Calculated properties

- zinc-blende gallium arsenide, V_Ga center, overall spin moment 2 μB when the defect charge is -1, 1 μB when it is -2: HSE06 + one-dimensional multiphonon theory (remark: from an extrapolated curve; other routes probably dominate; such values missed their lab check badly, and real capture can be far faster) direct multiphonon-emission cross section for valence-band hole capture at 300 K, q = -2 9.2e-17 cm², direct multiphonon-emission cross section for valence-band hole capture at 150 K, q = -2 1.9e-18 cm², direct multiphonon-emission cross section for valence-band hole capture at 450 K, q = -2 8.3e-16 cm², hole capture coefficient Cp at 300 K by direct multiphonon capture, initial charge state -2 1.4e-09 cm³/s, Ea of the hole-capture cross-section σp(T) around 300 K (initial charge state q = -2) 0.15 eV